First-principles data

When the reaction O-H* + RuO4 → O-RuO3(OH)* at a full inhibitor layer of butanoic acid (bound by nPrCOOH + OH* → C4H7O2* + H2O; 3.4 per nm²) on amorphous SiO$_2$ with 4.1 OH/nm² (1.45 nm² cell, gas at 10 Pa) is calculated with transition-state theory on r2SCAN+rVV10 (remark: not checked against measurements; an unconfirmed saddle; one patch of a glass that a learned potential made; the slab has a lower form; with estimated vibrations), the log10 of the attempt frequency for reaction from the adsorbed state in s⁻¹ at 250 °C is 11.2 and the common logarithm of the forward reaction rate coefficient (per second, from the adsorbed state) at 250 °C is -6.6.